## F6 K1 Rb1 Zn2 in Fm-3m
r2SCAN results
energy of mixing from KZnF3 and RbZnF3 in the Pm-3m structure: 1.729 meV/atom